[DFT (r2SCAN)] amorphous indium gallium oxide with an atomic In:Ga ratio of 1:2, O atom (bonded to 1 In and 2 Ga at 1.84 to 2.05 Å), defect-free, quenched sample 6 (remark: such values missed their lab check; a learned potential made the glass): electric quadrupole coupling constant C_Q of the O-17 nucleus = 5.13 MHz, electric-field-gradient (EFG) asymmetry η = 0.60
[HSE06 on r2SCAN geometries] amorphous gallium zinc oxide with an atomic Ga:Zn ratio of 5:1, O atom (bonded to 3 Ga at 1.85 to 2.08 Å), defect-free, quenched sample 4 (remark: such values missed their lab check; a learned potential made the glass; the sign means little, as η is near 1): electric quadrupole coupling constant C_Q of the O-17 nucleus = 4.58 MHz